Within ωB97X-D3(BJ), the reaction of MoI4 with CH3OH to form Mo(CH3O)I3 and HI in the gas phase is found to have a reaction entropy change ΔS at 298 K and a pressure of 1 bar of 16.0 J/(mol K) and a reaction zero-point energy change ΔE_ZPE of -13.1 kJ/mol.
Within ωB97X-D3(BJ), the reaction of Ir(CH3O)F5 with CH3OH to form Ir(CH3O)2F4 and HF in the gas phase is found to have a reaction entropy change ΔS at 298 K and a pressure of 1 bar of -28.2 J/(mol K) and a reaction zero-point energy change ΔE_ZPE of -7.8 kJ/mol.
the oxidative addition reaction PtCl2(CO) + GeH4 → PtH(GeH3)Cl2(CO) in the gas phase was studied in ωB97X-D3(BJ) (remark: a species has a lower, rearranged form; the bond is only partly broken in the product), where its reaction entropy change ΔS at 298 K and a pressure of 1 bar equals -141.1 J/(mol K) and its reaction zero-point energy change ΔE_ZPE equals 9.3 kJ/mol.
the reaction of SiH3N(CH3)2 with CH3C(O)OH to form SiH3OC(CH3)(O) and HN(CH3)2 in the gas phase was studied in ωB97X-D3(BJ), where its reaction entropy change ΔS at 298 K and a pressure of 1 bar equals -6.4 J/(mol K) and its reaction zero-point energy change ΔE_ZPE equals 2.0 kJ/mol.
Within ωB97X-D3(BJ), the gas-phase ligand exchange Cu(P(CH3)3)(acac) + AlH3 → CuH(P(CH3)3) + AlH2(acac) (acac: acetylacetonate) is found to have a reaction entropy change ΔS at 298 K and a pressure of 1 bar of -3.4 J/(mol K).
Within ωB97X-D3(BJ), the gas-phase ligand exchange Cu(dmap)2 + AlH(CH3)2 → CuH(dmap) + Al(dmap)(CH3)2 (dmap: 1-dimethylamino-2-propoxide) is found to have a reaction entropy change ΔS at 298 K and a pressure of 1 bar of 7.0 J/(mol K) and a reaction zero-point energy change ΔE_ZPE of 5.6 kJ/mol.
Within ωB97X-D3(BJ), the gas-phase abstraction MoH2(EtCp)2 + H → MoH2(cyclo[C(CH2CH2)CHCHCHCH])(EtCp) + H2 is found to have a reaction entropy change ΔS at 298 K and a pressure of 1 bar of 23.9 J/(mol K) and a reaction zero-point energy change ΔE_ZPE of -13.3 kJ/mol.
the gas-phase reaction CoCp(CO) + Si(OH)3(Si(OH)3) → Co(Si(OH)3)2Cp(CO) (second reactant: a molecular model of an oxygen vacancy, which is an Si-Si bond; surface modeled: silica) was studied in ωB97X-D3(BJ), where its reaction entropy change ΔS at 298 K and a pressure of 1 bar equals -232.7 J/(mol K) and its reaction zero-point energy change ΔE_ZPE equals 16.3 kJ/mol.
the gas-phase abstraction Ir(EtCp)(CO)2 + O → Ir(cyclo[C(CHCH3)CHCHCHCH])(CO)2 + OH was studied in ωB97X-D3(BJ), where its reaction entropy change ΔS at 298 K and a pressure of 1 bar equals 38.4 J/(mol K) and its reaction zero-point energy change ΔE_ZPE equals -15.6 kJ/mol.
the gas-phase addition Rh(Me-amd)(CO)2 + CH3CH2I = Rh(Me-amd)(C2H5)I(CO)2 (Me-amd: N,N'-dimethylacetamidinate) was studied in ωB97X-D3(BJ) (remark: a species has a lower, rearranged form; the path may end in a higher isomer of the product), where its reaction entropy change ΔS at 298 K and a pressure of 1 bar equals -187.7 J/(mol K) and its reaction zero-point energy change ΔE_ZPE equals 5.5 kJ/mol.
Within ωB97X-D3(BJ), the gas-phase abstraction Pt(MeCp)(CH3)3 + O → Pt(MeCp)(CH2)(CH3)2 + OH is found to have a reaction entropy change ΔS at 298 K and a pressure of 1 bar of 27.5 J/(mol K) and a reaction zero-point energy change ΔE_ZPE of -14.6 kJ/mol.
the gas-phase protolysis WH2Cp2 + HN(CH3)2 → WH(N(CH3)2)Cp2 + H2 was studied in ωB97X-D3(BJ), where its reaction entropy change ΔS at 298 K and a pressure of 1 bar equals -50.1 J/(mol K) and its reaction zero-point energy change ΔE_ZPE equals -22.0 kJ/mol.
the gas-phase protolysis SiHCl(NH2)2 + NH3 → SiH(NH2)3 + HCl was studied in ωB97X-D3(BJ), where its reaction entropy change ΔS at 298 K and a pressure of 1 bar equals -12.0 J/(mol K) and its reaction zero-point energy change ΔE_ZPE equals -7.5 kJ/mol.
Within ωB97X-D3(BJ), the gas-phase oxygen transfer Cu(hfac) + N2O → CuO(hfac) + N2 (hfac: hexafluoroacetylacetonate) is found to have a reaction entropy change ΔS at 298 K and a pressure of 1 bar of 7.7 J/(mol K) and a reaction zero-point energy change ΔE_ZPE of -9.1 kJ/mol.
Within ωB97X-D3(BJ), the gas-phase oxidative addition Rh(acac) + SiHCl3 → RhH(SiCl3)(acac) (acac: acetylacetonate) (remark: a ground state's spin is unsure; the bond is only partly broken in the product) is found to have a reaction entropy change ΔS at 298 K and a pressure of 1 bar of -189.1 J/(mol K) and a reaction zero-point energy change ΔE_ZPE of 5.0 kJ/mol.